Computed values

Cs₂Ge₂Br₃Cl₃ (space group P3m1, trigonal) by at 0 K, r2SCAN+rVV10 → largest clamped Pockels coefficient r 17.68 pm/V, largest clamped n³r 111.6 pm/V, clamped n³r over the permittivity along the field in the best direction 11.74 pm/V